Simulation summary

B2Nb4PtSe in P-6m2 by DFT-PBEsol => density of states within about 0.2 eV of the Fermi level 0.447 states/eV per atom
Bi3S4 in C2/m by DFT-HSE06 => density of states within about 0.2 eV of the Fermi level 0.202 states/eV per atom
CoNi4Pt5 in P4/mmm, +5.4% shear deformation between [110] and [001] by MGGAC => density of states within about 0.2 eV of the Fermi level 0.820 states/eV per atom, spin polarisation near the Fermi level -58.68 %, largest spin moment on one atom 2.185 μB
Co2Cu4MnPt in Fmm2, at the lattice parameters of MnCo2Ni4Pt by DFT-PBEsol => density of states within about 0.2 eV of the Fermi level 0.798 states/eV per atom, spin polarisation near the Fermi level -55.35 %, largest spin moment on one atom 3.310 μB